DFT results

## InAl2P2Bi (I-4m2)
HSE06 results
calculated smallest direct gap: 1.099 eV

## NiSbAs (Pmn21)
MS1 results
calculated band gap: 0.00 eV

## Tl3H2Cl (Immm), at p = 1.5 GPa
PBEsol results
density of states within about 0.2 eV of the Fermi level: 0.231 states/eV per atom

## BeCd3Se2Te2 (Cmm2)
PBEsol results
electron effective mass: 0.10 electron masses

## SrMg2As2 (I4/mmm)
HSE06 results
density: 3.907 g/cm³
mean distance to the nearest neighbour: 2.824 Å
lattice constant a: 4.243 Å
lattice constant c: 13.51 Å
mean distance from the Mg site to its 4 nearest neighbours: 2.659 Å

## ordered HgSe0.75Te0.25 (Cm)
Stillinger-Weber (force field) results
bulk modulus: 49 GPa

## LaScGa4 (P6/mmm)
LDA results
density of states within about 0.2 eV of the Fermi level: 0.534 states/eV per atom

## Cu3AgCl4 (I-42m), -0.8% biaxial strain in the (001) plane
HSE06 results
lowest optical phonon at the zone centre (negative if imaginary): 34.88 cm⁻¹